compound & space group & system & method & result \\
\hline
Cs4BaSrTh2O8 & C2/m & (001) surface & DFT-r2SCAN & depth of the valence band maximum below the vacuum level in semilocal DFT 1.71 eV; electron affinity E$_{ea}$ calculated with a semilocal XC functional -0.92 eV \\
NaTeOF5 & P1 & - & an optimally tuned hybrid (PBE-based, with a spin-orbit correction) & calculated smallest vertical gap minus fundamental gap at the optimally tuned hybrid level 0.00 eV \\